First-principles data

compound & space group & system & method & remark & result \\
\hline
ZrC (zirconium carbide) & Fm-3m & stretched along [100], otherwise unconstrained & RPBE & not checked against measurements; in r2SCAN an instability sets in before the peak & engineering tensile strain at peak stress 20 % \\
TaSi2 & P6222 & C40 structure, in tension along [2-1-10], other stresses relaxed & DFT-PBEsol & not checked against measurements & engineering tensile strain at peak stress 17.5 % \\
ZrO$_2$ (zirconia) & P2$_1$/c & baddeleyite, a < b < c, β = 99°, uniaxial tensile stress along [100] & DFT-r2SCAN & not checked against measurements; the functionals may not fail in the same way; the crystal gives way abruptly & engineering tensile strain at peak stress 12.2 % \\
GaAs (gallium arsenide) & F-43m & ordered alloy with B on 1 of 8 Ga sites, neutral Ga$_7$BAs$_8$ supercell, space group F-43m, uniaxial tension along [111], all other stress components relaxed & RPBE & not checked against measurements; the structure may change to another form before the highest stress; the functionals may not fail in the same way; earlier instabilities weren't tested & engineering tensile strain at peak stress 17.3 %; relative change in ideal tensile strength (ITS) compared with the undoped material -16.7 % \\
BeTe (beryllium telluride) & F-43m & stretched along [110], otherwise unconstrained & DFT-PBEsol & not checked against measurements & engineering tensile strain at peak stress 27.5 % \\